DFT results

[HISS] interstitial H close to the interfaces between SiO₂ and both polar basal faces of 4H-SiC (model 3), 1.7 Å into the 4H-SiC from interface 1, the Si face, (0001), of 4H-SiC against SiO2, bonded to 1 C at charge +1, bonded to 3 Si at charge -1 (remark: one site in one model; the same calculation in HSE06 missed its lab check): transition level above valence band of 4H-SiC (+1/-1) = 2.33 eV